DFT-LDA predicts that TiRhAuSn (F4̄3m) has a volume of 16.3 Å³ per atom.